Compound; Symmetry; Functional; Remark; Enthalpy of mixing ΔH_mix from the Fm-3m end members MgSe and HgSe [meV per atom]
MgHgSe2; P4/mmm; WC; doubtful: it includes the strain energy of another functional's geometry; 30.79